Computed values

Compound	Symmetry	Method	Result
lanthanum zinc fluoride LaZnF5	No. 15	r²SCAN shifted to the HSE06 gap	refractive index n_b at 589 nm 1.47; c-axis refractive index at 589 nm 1.48; index of refraction for 589 nm light polarized perpendicular to the bc-plane 1.49
lanthanum bismuth scandium oxide LaBiScO2	No. 63	r²SCAN	L* 52; CIELAB red-green coordinate a* 9; b* value -11; chroma in the CIE L*a*b* colour space 14